r2SCAN meta-GGA predicts that SrLaC4 (space group I41/amd) has a calculated density of 4.28 g/cm³, a formation energy ΔE_cp relative to the most competing phases of 23 meV/atom, an E_coh per atom of 6.25 eV per atom and a DOS at the Fermi level of 0.17 per eV per atom.
r2SCAN+rVV10 predicts that tetragonal Ta2Ir2InSb (space group P-4m2) has a calculated density of 13.86 g/cm³, a formation energy ΔE_cp relative to the most competing phases of -34 meV/atom and an E_coh per atom of 6.75 eV per atom.
r2SCAN+U predicts that rhombohedral TiV2O7 (space group R-3) has a calculated density of 2.79 g/cm³ and a formation energy ΔE_cp relative to the most competing phases of -17 meV/atom.
Measurements on TiOF (rutile, P42/mnm) find a density of 4.22 g/cm³ (X-ray density, X-ray cell). r2SCAN meta-GGA gives tetragonal titanium(III) oxyfluoride (TiOF) (space group P4/mmm) a calculated density of 4.28 g/cm³, a formation energy ΔE_cp relative to the most competing phases of 0 meV/atom, an E_coh per atom of 6.17 eV per atom and a DOS at the Fermi level of 0.38 per eV per atom.
r2SCAN meta-GGA gives B2 PdZn a calculated density of 10.25 g/cm³, an E_coh per atom of 3.37 eV per atom and a DOS at the Fermi level of 0.387 per eV per atom.
Measurements on Ca2Al2O5 (Ima2) find a density of 3.481 g/cm³ (X-ray density). r2SCAN meta-GGA gives Ca2Al2O5 (space group P-3m1) a calculated density of 3.35 g/cm³ and an E_coh per atom of 5.99 eV per atom.
r2SCAN meta-GGA predicts that rhombohedral TiFe4CoAl2 (space group R3m) has a calculated density of 6.43 g/cm³, a formation energy ΔE_cp relative to the most competing phases of 98 meV/atom, an E_coh per atom of 4.64 eV per atom and a DOS at the Fermi level of 0.76 per eV per atom.
r2SCAN meta-GGA predicts that orthorhombic CdGa2SnN4 (space group Pmn21) has a calculated density of 6.65 g/cm³, a formation energy ΔE_cp relative to the most competing phases of 99 meV/atom and an E_coh per atom of 3.88 eV per atom.
r2SCAN meta-GGA predicts that orthorhombic UNbO5 (space group Pbcm) has a calculated density of 6.90 g/cm³, a formation energy ΔE_cp relative to the most competing phases of -12 meV/atom and an E_coh per atom of 6.95 eV per atom.
revTPSS gives tetragonal W2CuGa4Al (space group P-4m2) a calculated density of 10.73 g/cm³ and a DOS at the Fermi level of 0.15 per eV per atom.
r2SCAN+U predicts that melilite-type K2CoV2O7 has a calculated density of 2.92 g/cm³ and a formation energy ΔE_cp relative to the most competing phases of -29 meV/atom.
r2SCAN meta-GGA predicts that tetragonal W8CuAl5 (space group P4/mmm) has a calculated density of 12.97 g/cm³, a formation energy ΔE_cp relative to the most competing phases of 108 meV/atom, an E_coh per atom of 6.13 eV per atom and a DOS at the Fermi level of 0.65 per eV per atom.
r2SCAN+D4 gives CdGeTe3 (space group R3m) a calculated density of 6.82 g/cm³ and a DOS at the Fermi level of 0.575 per eV per atom.
In the lab, BaMg2Bi2 (P-3m1) shows a density of 5.95 g/cm³ (Al2CaSi2 type, X-ray density). r2SCAN meta-GGA predicts that trigonal BaMg2Bi2 (space group P-3m1) has a calculated density of 5.86 g/cm³, a formation energy ΔE_cp relative to the most competing phases of -101 meV/atom and an E_coh per atom of 2.80 eV per atom.
r2SCAN meta-GGA gives cubic HfMo (space group Pm-3m) a calculated density of 12.56 g/cm³, an E_coh per atom of 5.93 eV per atom and a DOS at the Fermi level of 1.826 per eV per atom.
r2SCAN meta-GGA gives triclinic Os3GaAlSi3 (space group P-1) a calculated density of 10.95 g/cm³, a formation energy ΔE_cp relative to the most competing phases of 10 meV/atom and an E_coh per atom of 6.05 eV per atom.
r2SCAN+U gives rhombohedral LiCr(CO3)2 (space group R-3) a calculated density of 3.29 g/cm³ and a formation energy ΔE_cp relative to the most competing phases of -53 meV/atom.
r2SCAN+rVV10 predicts that rhombohedral Bi4CuSnIr7Se11 (space group R3) has a calculated density of 11.18 g/cm³, a formation energy ΔE_cp relative to the most competing phases of 29 meV/atom and an E_coh per atom of 4.54 eV per atom.
r2SCAN meta-GGA gives L12 Ni3Ge a calculated density of 9.37 g/cm³, a formation energy ΔE_cp relative to the most competing phases of -37 meV/atom, an E_coh per atom of 4.70 eV per atom and a DOS at the Fermi level of 0.53 per eV per atom.
rev-vdW-DF2 predicts that trigonal (SOF3)(BF4) (space group P3m1) has a calculated density of 1.68 g/cm³ and a formation energy ΔE_cp relative to the most competing phases of 124 meV/atom.
r2SCAN+rVV10 predicts that TiSnSi2Se6 (space group P-31c) has a calculated density of 4.66 g/cm³.
r2SCAN+rVV10 predicts that NbOF (space group P63mc) has a calculated density of 5.86 g/cm³, a formation energy ΔE_cp relative to the most competing phases of 245 meV/atom and an E_coh per atom of 6.14 eV per atom.
DFT (PBEsol) predicts that CaLa3In2 (space group P4/mmm) has a calculated density of 6.30 g/cm³, a formation energy ΔE_cp relative to the most competing phases of 99 meV/atom and a DOS at the Fermi level of 0.85 per eV per atom.
Experiment gives VO (Fm-3m) a density of 5.76 g/cm³ (288 to 298 K). r2SCAN+U predicts that orthorhombic vanadium monoxide (VO) (space group Pmmn) has a calculated density of 5.55 g/cm³ and a formation energy ΔE_cp relative to the most competing phases of -2 meV/atom.